Calculated properties

CHCCHCHCC* on Si-terminated PtSi(011) (setting with b < a < c) by rev-vdW-DF2 (remark: this method missed its lab check) => formation energy (against CH4(g) and H2(g)) 8.49 eV